Calculated properties

* nitrided SiO2 on the (0001) and (000-1) faces of 4H-SiC, Si atom (bonded to 2 O at 1.65 to 1.67 Å, 1 N at 1.77 Å and 1 Si at 2.32 Å; 1.5 Å from the defect's centre; 2.4 Å into the amorphous SiO2 from the interface at the Si face (0001) of 4H-SiC) at an O vacancy (charge 0; 3.0 Å into the amorphous SiO2 from the interface at the Si face (0001) of 4H-SiC) in a stack: r²SCAN ΔSCF on HSE06 geometries (remark: atoms' shifts narrowly missed their lab check; one small model of the interface; the frozen core made Si's shifts 12% too large in test molecules) Si 2p binding energy shift with respect to the same atom without the defect -1.01 eV
* SiO2/Si(001) interface, Si atom (bonded to 3 O at 1.61 to 1.64 Å and 1 N at 1.71 Å; bonded to the added N; 3.2 Å into the amorphous SiO2 from the interface) at a Si dangling bond (backed by three O) with added NH2 (charge 0; 2.7 Å into the amorphous SiO2 from the interface) in a stack: HSE06 ΔSCF (remark: atoms' shifts narrowly missed their lab check; one small model of the interface; the frozen core made Si's shifts 12% too large in test molecules; includes this model's interface dipole) Si 2p CLS vs. the average BE inside defect-free Si 3.57 eV